First-principles data

According to r2SCAN molecular dynamics, the recoil ejection of MgF from the surface of initially bare MgO(100), with O replaced by 2 F at 2.8 per nm² (kick along the outward normal to the group MgF as a whole with ligands that it shared with its neighbours, which has 3 Mg-F and 1 F-Mg bonds to the surface and whose Mg is outermost, 1.41 nm² cell at 0 K, one trajectory after a recoil of 15.66 eV) has a restoring force on the MgF group at t = 6.51 fs of 2.80 eV/Å, a restoring force on the MgF group at t = 13.23 fs of 4.05 eV/Å, a restoring force on the MgF group at t = 20.01 fs of 4.18 eV/Å, a restoring force on the MgF group at t = 26.69 fs of 3.77 eV/Å, a restoring force on the MgF group at t = 35.38 fs of 3.34 eV/Å and a restoring force on the MgF group at t = 44.93 fs of 2.97 eV/Å.